crystal  symmetry  functional  static relative permittivity  expt.
Ir1 Li4 O4  I4/m, No. 87  r²SCAN, with HSE06's ε∞  8.5  -
titania  I$\bar{4}$2d, No. 122  r²SCAN  9.8  TiO2 (tetragonal): static permittivity = 100 (at 1 MHz)
Si3O4N2H2  I-42m  r²SCAN+rVV10  3.4  -
As1 O5 V1  Cc, No. 9  r²SCAN  8.2  -
B1 Ni1 S7 Y3  P6$_3$, No. 173  r²SCAN, with HSE06's ε∞  14.4  -